Q: What does HSE06 ΔSCF on r2SCAN+rVV10 geometries give for an N atom (in C4H14N3Ti; bonded to 2 C and Ti; accepting an H bond from N; one of 2 alike) of the adsorbed product of the step N-Ti(NMe2)3* + NH3 → N-Ti(NH2)(NMe2)2* + HNMe2 (earlier: Ti(NMe2)4 binds at N-H and loses NMe2 as HNMe2) on β-Si3N4 (0001) facet functionalized with NH2 at 6.0/nm² and NH at 6.0/nm² (adsorbate coverage of 0.67 per nm²) (remark: its lab check passed, but had no case like this; the product may have lower forms)?
A: The core-level N 1s binding energy (from the vacuum level of the adsorbate-free surface, calibrated to one measured line) is 402.07 eV and the core-level N 1s binding-energy shift (relative to the substrate's own line) is 1.63 eV.

Q: What does HSE06 ΔSCF on r2SCAN+rVV10 geometries give for an N atom (in C12H31MoN4; bonded to H, 2 C and Mo) of reacted Mo(NtBu)2(NMe2)2 (turned into C12H31MoN4 (with H from the slab, on O)) on amorphous SiO2 with 4.1 OH per nm² (coverage 0.34 per nm²) (remark: its lab check passed, but had no case like this; one small patch, and a learned potential made the glass; the surface is metastable, as it has a lower form; other products may be lower)?
A: The core-level N 1s binding energy (from the vacuum level of the adsorbate-free surface, calibrated to one measured line) is 405.26 eV.